DFT results

With harmonic transition-state theory on rev-vdW-DF2, we obtain for cleavage of WCl5* into WCl4* + Cl* on a tetragonal WSi2(112) slab terminated by Si and pre-covered by 4.8 CH3 per nm² (slab cell with a surface area of 1.24 nm²) (remark: this method missed its lab check on clean surfaces' barriers; an adsorbed state may be short-lived; the surface itself rearranges; the layer rearranges into a higher form than its reference, and a lower one may exist; getting through the layer probably has a higher barrier; may be too fast, as any rise to the separated fragments isn't counted) a base-10 logarithm of the forward reaction rate constant in s⁻¹ at 200 °C of 3.3, a base-10 logarithm of the forward reaction rate constant in s⁻¹ at 300 °C of 4.8 and a base-10 logarithm of the forward reaction rate constant in s⁻¹ at 400 °C of 5.9. Calculations on the reaction Ru(PhEt)(chd)* → Ru(chd)* + PhEt* on Ru(0001) precovered with 3.8 NH per nm² (1.59 nm² cell, PhEt: ethylbenzene, chd: 1,3-cyclohexadiene) with harmonic transition-state theory on optB88-vdW//rev-vdW-DF2 (remark: the same calculation in rev-vdW-DF2 missed its lab check on clean surfaces' barriers; may be too fast, as any rise to the separated fragments isn't counted) yield a base-10 logarithm of the forward reaction rate constant in s⁻¹ at 200 °C of 1.5, a base-10 logarithm of the forward reaction rate constant in s⁻¹ at 300 °C of 3.4 and a base-10 logarithm of the forward reaction rate constant in s⁻¹ at 400 °C of 4.8. Calculations on the reaction Rh(EtCp)(cod)* → Rh(EtCp)* + cod* on Rh(211) precovered with 11.2 H per nm² (1.78 nm² cell, cod: 1,5-cyclooctadiene) with harmonic transition-state theory on r2SCAN+rVV10//rev-vdW-DF2 (remark: the same calculation in rev-vdW-DF2 missed its lab check on clean surfaces' barriers; an adsorbate's ring lies on the surface, and has nearly left its metal; the barrier may be too high, as the path starts above the reactants' lowest state; a lower path, on which other bonds change too, may exist; DFT didn't follow the whole path; the slab's lower magnetic state isn't used; may be too fast, as any rise to the separated fragments isn't counted) yield a base-10 logarithm of the forward reaction rate constant in s⁻¹ at 200 °C of -2.4, a base-10 logarithm of the forward reaction rate constant in s⁻¹ at 300 °C of 0.3 and a base-10 logarithm of the forward reaction rate constant in s⁻¹ at 400 °C of 2.2. Calculations on HCOOH* dissociation to HCO* + OH* on Mo(321) with 1.8 acac/nm² preadsorbed (1.67 nm² cell, acac: acetylacetonate) with harmonic transition-state theory on optB88-vdW//rev-vdW-DF2 (remark: the same calculation in rev-vdW-DF2 missed its lab check on clean surfaces' barriers; the layer has a lower arrangement that the search missed) yield a base-10 logarithm of the forward reaction rate constant in s⁻¹ at 200 °C of 10.4, a base-10 logarithm of the forward reaction rate constant in s⁻¹ at 300 °C of 10.8, a base-10 logarithm of the forward reaction rate constant in s⁻¹ at 400 °C of 11.1 and a log10(k_rev/s⁻¹) at 300 °C, per site at unit coverages of -5.9. With harmonic transition-state theory on r2SCAN+rVV10//rev-vdW-DF2, we obtain for the reaction Me-amd* → CH3CNCH3* + CH3N* on Al/Cu-terminated θ-CuAl2(101) (Me-amd: N,N'-dimethylacetamidinate) (remark: the same calculation in rev-vdW-DF2 missed its lab check on barriers) a base-10 logarithm of the forward reaction rate constant in s⁻¹ at 200 °C of 1.5, a base-10 logarithm of the forward reaction rate constant in s⁻¹ at 300 °C of 3.5, a base-10 logarithm of the forward reaction rate constant in s⁻¹ at 400 °C of 4.8 and a log10(k_rev/s⁻¹) at 300 °C, per site at unit coverages of 0.8. Calculations on the surface step Ir(acac)3* → Ir(CH3C(O)CC(CH3)O)(acac)2* + H* on a slab of Ir(211) carrying 5.5 preadsorbed NH per nm² (1.82 nm² cell, acac: acetylacetonate) with harmonic transition-state theory on rev-vdW-DF2 (remark: this method missed its lab check on clean surfaces' barriers; the layer rearranges into a higher form than its reference, and a lower one may exist; the search may have missed a lower arrangement of the layer; may be too fast, as any rise to the separated fragments isn't counted) yield a base-10 logarithm of the forward reaction rate constant in s⁻¹ at 200 °C of 5.4, a base-10 logarithm of the forward reaction rate constant in s⁻¹ at 300 °C of 6.7 and a base-10 logarithm of the forward reaction rate constant in s⁻¹ at 400 °C of 7.7. Calculations on cleavage of fluorine from surface-bound PF3, with PF2 and F both staying adsorbed, on NiAl(100) terminated by aluminum with harmonic transition-state theory on r2SCAN+rVV10//rev-vdW-DF2 (remark: the same calculation in rev-vdW-DF2 missed its lab check on barriers; further bonds break past the saddle) yield a base-10 logarithm of the forward reaction rate constant in s⁻¹ at 200 °C of 12.1, a base-10 logarithm of the forward reaction rate constant in s⁻¹ at 300 °C of 12.3, a base-10 logarithm of the forward reaction rate constant in s⁻¹ at 400 °C of 12.4 and a log10 of the reaction probability per gas-surface collision at 300 °C of 0.0. With harmonic transition-state theory on optB88-vdW//rev-vdW-DF2, we obtain for SiHCl3* → SiHCl2* + Cl* on the Si-terminated Mo3Si(110) surface with 3.7 PF3/nm² preadsorbed (slab cell with a surface area of 1.35 nm²) (remark: the same calculation in rev-vdW-DF2 missed its lab check on clean surfaces' barriers; a lower path, on which other bonds change too, may exist) a base-10 logarithm of the forward reaction rate constant in s⁻¹ at 200 °C of 4.3, a base-10 logarithm of the forward reaction rate constant in s⁻¹ at 300 °C of 5.6, a base-10 logarithm of the forward reaction rate constant in s⁻¹ at 400 °C of 6.6 and a log10(k_rev/s⁻¹) at 300 °C, per site at unit coverages of 4.3.